Computed values

With TPSS, we obtain for TaNbC2 in P4/mmm (+1.5% uniaxial strain along [110], other dimensions held) a DOS within ~0.2 eV of EF of 0.340 states/eV per atom, a mean magnitude of the group velocity on the Fermi surface of 8.502 10⁵ m/s, a strain energy per atom of 4.500 meV atom⁻¹ and a σ (uniaxial, tension positive) of 9.041 GPa. With r2SCAN, we obtain for a sheet of NbWTe4 a DOS within ~0.2 eV of EF of 0.574 states/eV per atom. Calculations on ordered Ta0.5Nb0.5Co3 in P-6m2, no. 187 ([11-20] axis strained uniaxially by +1.5%) with PBE yield a DOS within ~0.2 eV of EF of 1.007 states/eV per atom, a strain energy per atom of 2.513 meV atom⁻¹ and a σ (uniaxial, tension positive) of 4.457 GPa. With rVV10, we obtain for Sn4C3Ge in P3m1 a DOS within ~0.2 eV of EF of 0.231 states/eV per atom. Calculations on Sn2Cu3Ni3 in Pmm2, no. 25 (pressurized to 2 GPa) with SCAN yield a DOS within ~0.2 eV of EF of 0.513 states/eV per atom. Calculations on ordered Hf0.5Zr0.5Se2 in R-3m, no. 166 with PBE yield a DOS within ~0.2 eV of EF of 0.288 states/eV per atom. In the lab, V (Im-3m) shows a shear modulus of 46.7 GPa (A2), a Young's modulus of 127 GPa, a C11 of 228 GPa (cubic, single crystal, 293 K) and a C12 of 119 GPa (single crystal, 300 K). Calculations on body-centered cubic vanadium with PBEsol yield a DOS within ~0.2 eV of EF of 1.725 states/eV per atom, a mean magnitude of the group velocity on the Fermi surface of 4.037 10⁵ m/s, an arithmetic mean of the Voigt and Reuss shear moduli of 41.76 GPa, a Hill Young's modulus EH of 117.0 GPa, an elastic constant C11 of 291.8 GPa and an elastic constant C12 of 149.4 GPa. With PBEsol, we obtain for Cu3PSb in Pmm2, no. 25 (remark: doubtful) a DOS within ~0.2 eV of EF of 0.344 states/eV per atom. With PBEsol, we obtain for cupric oxide in P42/mmc, no. 131 a DOS within ~0.2 eV of EF of 0.562 states/eV per atom and a mean magnitude of the group velocity on the Fermi surface of 2.944 10⁵ m/s. With r2SCAN, we obtain for PbMn6GeC2 in P4/mmm, no. 123 (remark: doubtful: the average over energy may be far from the value at the Fermi level itself, and can even change the other way) a DOS within ~0.2 eV of EF of 0.668 states/eV per atom and an electron spin polarization in an energy window around EF of -24.82 %. With WC, we obtain for Pt6SbAs in I4mm (remark: doubtful) a DOS within ~0.2 eV of EF of 0.385 states/eV per atom. Calculations on TiTaC2 in R-3m, no. 166 with PBE yield a DOS within ~0.2 eV of EF of 0.303 states/eV per atom and a mean magnitude of the group velocity on the Fermi surface of 6.624 10⁵ m/s. With PW91, we obtain for C15 Rh2Y (under biaxial strain of -2.25% in the (001) plane) (remark: doubtful: the k-mesh, or the interpolation on it, may be too coarse) a DOS within ~0.2 eV of EF of 0.548 states/eV per atom. With GFN1-xTB (tight binding), we obtain for ZrWS4 in P-6m2, no. 187 (remark: doubtful: it relaxed to a cell whose proportions differ from the given one's by over 8%) a DOS within ~0.2 eV of EF of 0.187 states/eV per atom. With rev-vdW-DF2, we obtain for ReWS2Se2 in P-6m2, no. 187 (biaxially strained by +1.6% in the (11-20) plane, cell otherwise fixed) a DOS within ~0.2 eV of EF of 0.395 states/eV per atom. Calculations on TiWO4 in Cmmm, no. 65 ([001] axis strained by +3%, remaining dimensions unchanged) with PBEsol yield a DOS within ~0.2 eV of EF of 0.654 states/eV per atom, a strain energy per atom of 11.19 meV atom⁻¹ and a σ (uniaxial, tension positive) of 11.20 GPa. With PBEsol, we obtain for AlB2-type yttrium diboride in P6/mmm, no. 191 ([1-100] axis strained uniaxially by -0.75%) a DOS within ~0.2 eV of EF of 0.327 states/eV per atom, a mean magnitude of the group velocity on the Fermi surface of 6.096 10⁵ m/s, a strain energy per atom of 0.894 meV atom⁻¹ and a σ (uniaxial, tension positive) of -2.799 GPa. With vdW-DF-cx, we obtain for NbZrCSi in R3m, no. 160 a DOS within ~0.2 eV of EF of 0.713 states/eV per atom and a mean magnitude of the group velocity on the Fermi surface of 3.177 10⁵ m/s. With r2SCAN, we obtain for OsMgCa2O6 in Fm-3m, no. 225 a DOS within ~0.2 eV of EF of 0.263 states/eV per atom, an electron spin polarization in an energy window around EF of 99.87 % and a largest atomic spin magnetic moment of 1.426 Bohr magnetons. With PBEsol, we obtain for GaTaCGe in P3m1 (on the lattice of GaVCGe) a DOS within ~0.2 eV of EF of 0.386 states/eV per atom. Calculations on thorium digermanide in I41/amd, no. 141 (under biaxial strain of -1.5% in the (001) plane) with r2SCAN yield a DOS within ~0.2 eV of EF of 0.418 states/eV per atom, a strain energy per atom of 3.635 meV atom⁻¹ and a mean in-plane stress σ∥ (positive = tensile) of -2.031 GPa. Calculations on HfZrN2 in C2/m with PBE yield a DOS within ~0.2 eV of EF of 0.260 states/eV per atom. With r2SCAN+rVV10, we obtain for InScSiS in P3m1, no. 156 (remark: doubtful) a DOS within ~0.2 eV of EF of 0.155 states/eV per atom. Calculations on PbSn3Ga4 in I-42m, no. 121 (pressurized to 1.5 GPa) with LAK yield a DOS within ~0.2 eV of EF of 0.435 states/eV per atom.